* single N-for-O substitution in a low-density model of amorphous InGaZnO4 at 5.53 g/cm³, O site, original bond lengths 1.86 Å (Ga), 1.96 Å (Zn), 2.11 Å (In): hybrid DFT (HSE06) (remark: a learned potential made the glass; not checked against measurements, and a related check on crystals missed; a single hole may be bound too weakly; one site in one model) effective U of the defect 0.04 eV
* interstitial-type H defect near the boundary of non-crystalline Al2O3 on non-crystalline In3GaZn2O8, 2.8 Å from interface 1 in a-In3GaZn2O8, bonded to 1 O for q = +1 and to 1 In + 1 Zn for q = -1: DFT (r2SCAN) (remark: one site in one model; its depth differs with its charge; the same calculation in HSE06 missed its lab check) effective correlation energy U_eff at charge state 0 -3.22 eV
* three-coordinated Si dangling-bond site (all three neighbours Si) near the interface of La-doped HfO2/SiO2 on a Si(001) substrate, distance from interface 4 0.7 Å, within Si, underside (001) face adjoining SiO2: HISS (remark: one site in one model; the same calculation in HSE06 failed its lab check) effective correlation energy U_eff at charge state 0 1.14 eV
* interstitial O in amorphous In-Zn oxide (In:Zn = 1:3), at a site where it rests at charge 0 as a peroxide ion, with O bonded to Zn at 2.07 Å, In at 2.28 Å, In at 2.41 Å, and O bonded to Zn at 2.05 Å, Zn at 2.10 Å, In at 2.22 Å: hybrid DFT (HSE06) (remark: a learned potential made the glass; not checked against measurements, and a related check on crystals missed; a single hole may be bound too weakly; one site in one model; includes a lasting rearrangement of the glass) effective U of the defect -0.20 eV
* N occupying the oxygen site in amorphous 10:1:1 In-Ga-Zn oxide, In–O bond distances of 2.07, 2.10 and 2.16 Å at this oxygen site before the defect is introduced: HISS (remark: a learned potential made the glass; not checked against measurements, and a related check on crystals missed; a single hole may be bound too weakly; one site in one model) effective U of the defect 1.53 eV
* self-trapped-hole peroxide state (q = +2) in a-In-Ga-Zn-O with In:Ga:Zn = 4:1:1, on atoms within a few Å of an O site at the top of the valence band, originally bonded to Ga at 1.83 Å, Zn at 1.94 Å, Zn at 2.10 Å, In at 2.17 Å: DFT (r2SCAN) (remark: a learned potential made the glass; not checked against measurements, and a related check on crystals missed; a single hole may be bound too weakly; one site in one model; includes a lasting rearrangement of the glass; a lower form of another sort isn't counted; the holes would rather be in the valence band) effective U of the defect -0.60 eV
* interstitial H near the interface of SiO2 on Si(001) under 1.5% biaxial tension, host a-SiO2, depth from interface 1: 5.5 Å, bonded neighbors: 1 O at q = +1, 1 Si at q = -1: TASK (remark: one site in one model; the same calculation in HSE06 missed its lab check) effective correlation energy U_eff at charge state 0 -1.27 eV
* interstitial H near the interface of pseudomorphic Al0.25Ga0.75N on GaN(0001), 2.5 Å into the Al0.25Ga0.75N from interface 1, the Ga face, (0001), of GaN against Al0.25Ga0.75N, bonded to 1 Ga + 1 N at charge +1, bonded to 1 Al + 2 Ga at charge -1: TASK (remark: one site in one model; its depth differs with its charge; the same calculation in HSE06 missed its lab check) effective correlation energy U_eff at charge state 0 -1.91 eV
* interstitial-type O defect near the boundary of non-crystalline SiO2 on non-crystalline InGaZnO4, 2.9 Å into the amorphous InGaZnO4 from interface 2, bonded to 2 O + 1 Zn at charge +2, bonded to 1 In + 1 Si + 2 Zn at charge -2: hybrid DFT (HSE06) (remark: one site in one model; its depth differs with its charge; this method missed its lab check) effective correlation energy U_eff at charge state +1 0.41 eV, effective correlation energy U_eff at charge state 0 1.11 eV
* N occupying the oxygen site in amorphous 3:1:2 In-Ga-Zn oxide, mean of the values at the individual sites: HSE06 (relaxed in HSE06) (remark: a learned potential made the glass; not checked against measurements, and a related check on crystals missed) effective U of the defect -0.09 eV
* interstitial H near the interface of Si3N4 on the polar faces of Al0.25Ga0.75N, 3.6 Å into the Al0.25Ga0.75N from interface 1, the metal face, (0001), of Al0.25Ga0.75N against Si3N4, bonded to 1 N at charge +1, bonded to 1 Al + 2 Ga at charge -1: hybrid DFT (HSE06) (remark: one site in one model; the H stays a proton, with its electrons on the stack's own atoms; its depth differs with its charge; this method missed its lab check) effective correlation energy U_eff at charge state 0 -0.96 eV
* N on O's site in amorphous In-Ga-Zn oxide (In:Ga:Zn = 1:4:1), at an O site originally bonded to Ga at 1.81 Å, Ga at 1.87 Å, Zn at 1.94 Å: HSE06 (relaxed in HSE06) (remark: a learned potential made the glass; not checked against measurements, and a related check on crystals missed; one site in one model) effective U of the defect 0.13 eV
* Si vacancy near the interface of SiO2 on 4H-SiC(11-20), 4-fold C-coordinated site in 4H-SiC, 5.3 Å away from interface 2: HISS (remark: one site in one model; the same calculation in HSE06 missed its lab check) effective correlation energy U_eff at charge state -2 0.46 eV, effective correlation energy U_eff at charge state -3 0.53 eV
* an O vacancy near the interface of SiO2 on Si0.5Ge0.5(001) strained to Si, 2.1 Å into the amorphous SiO2 from interface 2, at a site bonded to 2 Si: hybrid DFT (HSE06) (remark: one site in one model; the defect moves or rebonds away from this site; this method missed its lab check) effective correlation energy U_eff at charge state +1 -0.88 eV
* interstitial-type O defect near the boundary of non-crystalline HfO2 on non-crystalline In3GaZn2O8, 1.8 Å into the amorphous In3GaZn2O8 from interface 1, bonded to 1 Hf + 1 In + 1 O at charge +2, bonded to 2 Hf + 1 Zn at charge -2: HISS (remark: one site in one model; its depth differs with its charge; the same calculation in HSE06 missed its lab check) effective correlation energy U_eff at charge state +1 0.72 eV, effective correlation energy U_eff at charge state 0 1.99 eV, effective correlation energy U_eff at charge state -1 -0.80 eV
* an N vacancy near the interface of Si3N4 on Si(111), 2.9 Å into the amorphous Si3N4 from interface 2, at a site bonded to 3 Si: HISS (remark: one site in one model; includes a wider rearrangement of the stack; the same calculation in HSE06 missed its lab check) effective correlation energy U_eff at charge state 0 -2.14 eV
* self-localized holes in the peroxide configuration (q = +2) in an amorphous In-Zn-O network with 1 In to every 2 Zn, on atoms within a few Å of an O site at the top of the valence band, originally bonded to Zn at 1.91 Å, Zn at 2.00 Å, In at 2.11 Å, Zn at 2.40 Å: HSE06 (relaxed in HSE06) (remark: a learned potential made the glass; not checked against measurements, and a related check on crystals missed; one site in one model) effective U of the defect -0.44 eV
* O vacancy near the amorphous Al2O3/amorphous SiO2 interface, 5.2 Å from interface 1 in a-Al2O3, coordinated by 4 Al: DFT (r2SCAN) (remark: one site in one model; not converged with the cell's size; the same calculation in HSE06 missed its lab check) effective correlation energy U_eff at charge state -1 -0.37 eV
* an N vacancy near the interface of SiO2 on Si3N4, 5.0 Å into the amorphous Si3N4 from interface 2, at a site bonded to 3 Si: hybrid DFT (HSE06) (remark: one site in one model; this method missed its lab check) effective correlation energy U_eff at charge state 0 -1.07 eV
* interstitial O in amorphous Ga-Zn oxide (Ga:Zn = 5:1), at a site where it rests at charge 0 as a peroxide ion, with O bonded to Ga at 1.93 Å, Ga at 1.95 Å, and O bonded to Ga at 2.02 Å, Ga at 2.04 Å: HSE06 (relaxed in HSE06) (remark: a learned potential made the glass; not checked against measurements, and a related check on crystals missed; one site in one model; includes a lasting rearrangement of the glass) effective U of the defect -0.57 eV
* a-Ga-Zn-O (Ga:Zn = 1:2) containing an O_i defect, site that forms a peroxide in charge state 0, with one O bonded to Ga at 1.89 Å and Zn at 2.03 Å and the other to Zn at 2.05, 2.23 and 2.24 Å: DFT (r2SCAN) (remark: a learned potential made the glass; not checked against measurements, and a related check on crystals missed; a single hole may be bound too weakly; one site in one model) effective U of the defect 0.13 eV
* interstitial-type O defect near the boundary of non-crystalline Al2O3 on non-crystalline InGaZnO4, 5.3 Å into the amorphous InGaZnO4 from interface 2, bonded to 1 Ga + 1 O + 1 Zn at charge +2, bonded to 1 Ga + 2 In at charge -2: TASK (remark: one site in one model; the same calculation in HSE06 missed its lab check) effective correlation energy U_eff at charge state 0 0.52 eV
* interstitial-type O defect near the boundary of non-crystalline Al2O3 on non-crystalline InGa3Zn2O8, 1.6 Å from interface 2 in a-InGa3Zn2O8, bonded to 1 O for q = +2 and to 2 Ga + 1 Zn for q = -2: TASK (remark: one site in one model; includes a wider rearrangement of the stack; the same calculation in HSE06 missed its lab check) effective correlation energy U_eff at charge state 0 0.55 eV, effective correlation energy U_eff at charge state -1 -0.59 eV
* interstitially incorporated O2 molecule in amorphous indium-zinc oxide (In:Zn molar ratio of 1:5), at a site beside a void where it rests at charge 0 as a triplet O2 molecule, with O bonded to Zn at 2.35 Å, Zn at 2.46 Å, and O bonded to Zn at 2.43 Å: hybrid DFT (HSE06) (remark: a learned potential made the glass; not checked against measurements, and a related check on crystals missed; one site in one model) effective U of the defect 0.11 eV
* interstitial H near the interface of Si4O5N2 on Si(001), 5.5 Å into the Si from interface 1, bonded to 2 Si at charge +1, bonded to 1 Si at charge -1: hybrid DFT (HSE06) (remark: one site in one model; its depth differs with its charge; this method missed its lab check) effective correlation energy U_eff at charge state 0 -0.14 eV
* one N atom replacing one O atom in amorphous In-Ga oxide (In:Ga atomic ratio 1:2), O site originally coordinated by two Ga at 1.84 and 1.88 Å and one In at 2.17 Å: hybrid DFT (HSE06) (remark: a learned potential made the glass; not checked against measurements, and a related check on crystals missed; a single hole may be bound too weakly; one site in one model; includes a lasting rearrangement of the glass) effective U of the defect -0.12 eV
* Si vacancy near the interface of pseudomorphic Si0.5Ge0.5 on Si(001), 4.9 angstroms inside the Si0.5Ge0.5 from interface 1, at a site with 2 Ge and 2 Si bonds: hybrid DFT (HSE06) (remark: one site in one model; this method missed its lab check) effective correlation energy U_eff at charge state -1 0.24 eV
* one N atom replacing one O atom in amorphous In-Ga oxide (In:Ga atomic ratio 1:1), O site originally coordinated by two Ga at 1.90 and 1.92 Å and one In at 2.24 Å: HSE06 (relaxed in HSE06) (remark: a learned potential made the glass; not checked against measurements, and a related check on crystals missed; one site in one model; may include the glass's own relaxation; includes a lasting rearrangement of the glass) effective U of the defect -0.39 eV
* O-vacancy defect near the Hf0.5Zr0.5O2(100) (orthorhombic)/SiO2 (amorphous) interface, 5.8 Å from interface 2 in a-SiO2, coordinated by 2 Si: TASK (remark: one site in one model; the same calculation in HSE06 missed its lab check) effective correlation energy U_eff at charge state +1 -0.45 eV
* amorphous indium gallium zinc oxide (In:Ga:Zn = 5:1:6 in atomic ratio) with interstitial oxygen, at a site where it rests at charge 0 as a peroxide ion, with O bonded to Zn at 2.00 Å, In at 2.18 Å, and O bonded to Zn at 2.05 Å, In at 2.20 Å, In at 2.34 Å: hybrid DFT (HSE06) (remark: a learned potential made the glass; not checked against measurements, and a related check on crystals missed; a single hole may be bound too weakly; one site in one model; includes a lasting rearrangement of the glass) effective U of the defect -0.70 eV
* N occupying the oxygen site in amorphous 1:2:1 In-Ga-Zn oxide, O site originally coordinated by two Ga at 1.85 and 1.86 Å and one In at 2.22 Å: DD-PBE0 (remark: a learned potential made the glass; not checked against measurements, and a related check on crystals missed; a single hole may be bound too weakly; one site in one model; includes a lasting rearrangement of the glass) effective U of the defect 0.27 eV
* self-trapped-hole peroxide state (q = +2) in a-In-Ga-Zn-O with In:Ga:Zn = 4:2:3, within a few Å of an O site at EV, original bond distances 2.10/2.11/2.17 Å (In–O) and 2.34 Å (Zn–O): HSE06 (relaxed in HSE06) (remark: a learned potential made the glass; not checked against measurements, and a related check on crystals missed; one site in one model) effective U of the defect -0.45 eV